Computed values

Formula  Space group  System  Theory  Workfunction [eV]
AlGa2Zr  I4/mmm, no. 139  (111) surface plane  r²SCAN  4.00
ZnCa3O  Pm-3m, no. 221  (210) surface plane  GGA-PBEsol  2.85
Ir2Ti3C2  R-3m, no. 166  (0001) surface plane  r²SCAN  4.59
MgAuIn  F-43m  (110) surface  GGA-PBEsol  4.08
Al3CuSc2  R-3m, no. 166  (01-12) surface plane  r²SCAN  3.83
Ni5Cu2Zn6  I-43m  (310) surface, no spin  r²SCAN  4.46
Pa2Eu2O7  Fd-3m, no. 227  (110) surface plane  r²SCAN  2.45
Co2WAl  Fm-3m  (111) surface  r²SCAN  4.50
AlBeCo2  Fm-3m, no. 225  (110) surface plane, spin polarisation off  GGA-PBEsol  4.89
CoNiSi4  P4/mmm  (101) surface, no spin  r²SCAN  5.00
Ni3Co  R-3m, no. 166  (10-11) surface plane  r²SCAN  4.70
U3Rh4P4  Immm  (121) surface  r²SCAN  3.78
Ni3Th3Sb4  I-43d, no. 220  (110) surface plane, spin polarisation off  r²SCAN  4.23
Cu2Sr3Ge3  Cmcm, no. 63  (021) surface plane  r²SCAN  2.46
Ti4Os5Ge  R-3m  (0001) surface  r²SCAN  4.61
GaNi7  Fm-3m, no. 225  (110) surface plane  r²SCAN  4.46
WEu4O7  P2_1, no. 4  (101) surface plane  r²SCAN  2.30
Re3Nb2Ta  P-3m1, no. 164  (01-12) surface plane  r²SCAN  4.69
GeSi3  R-3m, no. 166  (01-15) surface plane  r2SCAN+rVV10  4.86
Zr4CuSe4S4  F-43m, no. 216  (100) surface plane  r²SCAN  4.61
Co3FeMn4  Immm, no. 71  (100) surface plane  r²SCAN  3.68
AuPd2Ti3BN2  P-3m1, no. 164  (0001) surface plane  r²SCAN  5.16
CuPt2Si  Pnma, no. 62  (201) surface plane  r²SCAN  5.22
IrS2  P-1, no. 2  (001) surface plane  r²SCAN  5.72